The band of the umbrella of CH3 bonded to Si (3 modes per cell) at the reacting site before the step O-SiMe3* + Al2Me6 → O-Al2Me5* + SiMe4 (earlier: SiMe3(NMe2) binds at O-H and loses NMe2 as HNMe2) on α-cristobalite SiO$_2$(101) with a single-silanol density of 4.9 nm⁻² (1.6 nm² cell) was studied in rev-vdW-DF2 (remark: not checked against measurements), where its surface-normal component of the infrared intensity per cell equals 19 km/mol. Within PBEsol, the band of the O-H stretch of weakly hydrogen-bonded OH bonded to two Zn (one mode per cell) at the reacting site after the step O-H* + HfCl4 → O-HfCl3* + HCl on a-InGaZnO$_4$ with 6.9 surface OH sites per nm² (1.2 nm² cell) (remark: not checked against measurements; one small patch, and a learned potential made the glass; the product may have lower forms; rough, from few k-points) is found to have an IR intensity per cell summed over both in-plane directions of 260 km/mol. The band of the symmetric N-C stretch of CH3 bonded to N (mixed with the bend of OH bonded to two Al; rock of CH3 bonded to N; one mode per cell) at the reacting site before the step O-H* + O-SiMe2(NMe2)* → (O)2SiMe2* + HNMe2 (earlier: SiMe2(NMe2)2 binds at O-H and loses NMe2 as HNMe2) on hydroxylated α-Al2O3(0001), with 15.3 bridging OH per nm² (1.4 nm² cell) was studied in PBEsol (remark: not checked against measurements; rough, from few k-points), where its IR intensity per cell summed over both in-plane directions equals 38 km/mol. Within r2SCAN+rVV10, the band of the rock of CH3 bonded to Si (18 modes per cell) on Si(111) with a full monolayer of CH$_3$ groups in on-top sites (1.2 nm² cell) (remark: not checked against measurements) is found to have a surface-normal component of the infrared intensity per cell of 0.0 km/mol. Within r2SCAN+rVV10, the band of the Si-N stretch of NH bonded to Hf and Si (one mode per cell) at the reacting site before the step N-Hf(NH2)(NEtMe)2* + NH3 → N-Hf(NH2)2(NEtMe)* + HNEtMe (earlier: Hf(NEtMe)4 binds at N-H and loses NEtMe as HNEtMe, then NH3 replaces the grafted group's NEtMe with NH2, releasing HNEtMe) on β-Si3N4(0001) with 6.0 NH2 and 6.0 NH per nm² (1.5 nm² cell) (remark: not checked against measurements) is found to have a surface-normal component of the infrared intensity per cell of 35 km/mol. Within r2SCAN+rVV10, the band of the symmetric C-H stretch of CH3 bonded to Pt (3 modes per cell) at the reacting site after the step Pt(MeCp)Me3 → C9H15Pt* + H* (Pt(MeCp)Me3 dissociates at a C-H bond of the ring's methyl) on Ru(0001) + 1/4 ML O (hcp hollows, 2×2) (1.0 nm² cell) (remark: not checked against measurements; the product may have lower forms) is found to have a surface-normal component of the infrared intensity per cell of 31 km/mol. The band of the up-and-down vibration of H bonded to three Mo (mixed with the in-plane vibration of H bonded to three Mo; one mode per cell) at the reacting site after the step Et* → CH2=CH2* + H* (earlier: Et is adsorbed alone) on bare (110)-oriented Mo (1.1 nm² cell) was studied in r2SCAN+rVV10 (remark: not checked against measurements; the product may have lower forms), where its surface-normal component of the infrared intensity per cell equals 0.5 km/mol. The band of the C-C stretch of CH bonded to two C and Ru (mixed with the bend of CH bonded to two C and Ru; C-C stretch of CH2 bonded to two C; the 3rd highest in wavenumber of 4 such; one mode per cell) at the reacting site after the step Ru(EtCp)2 → C14H17Ru* + H* (Ru(EtCp)2 dissociates at a C-H bond of an ethyl's CH3) on Ir(111) surface with a (2×2) overlayer of O in fcc hollows at 0.25 ML coverage (1.0 nm² cell) was studied in PBEsol (remark: not checked against measurements; the product may have lower forms), where its surface-normal component of the infrared intensity per cell equals 0.4 km/mol.